DFT results

When the aqueous cleavage of the Si-N bond of Si(OH)3-NHSiH3 (a cluster model of silicon nitride) by H3PO4 (4 further explicit waters, etchant at 1 mol/L, associative path) is calculated with ωB97M-V/SMD//B3LYP-D4 (remark: this method missed its lab check), the electronic energy of the reactant complex relative to the isolated reactants is -47.6 kJ/mol, the electronic energy of the first transition state (Si-O bond formation) relative to the separated reactants is -32.9 kJ/mol, the electronic energy of the intermediate adduct with respect to the isolated reactants is -75.0 kJ/mol, the second-step (Si–N bond scission) transition-state electronic energy relative to the reactants at infinite separation is -48.6 kJ/mol and the electronic energy ΔE of the product complex referenced to the free reactants is -104.6 kJ/mol.